Calculated properties

r²SCAN run on tetragonal Ag8In (space group No. 139), (100) face, Ag2In termination above 3 Ag and, on the other side, 3 Ag termination above 3 Ag finished: mean surface energy = 1.02 J/m², mean tensile surface stress averaged over directions = 1.0 N/m
r²SCAN with HSE06 band edges run on wadeite (K2ZrSi3O9), F-for-O substitution, Wyckoff position 12i (0.02, 0.76, 0.62) finished: transition level above valence band (+1/-1) = 5.13 eV, transition level below conduction band (+1/-1) = 1.55 eV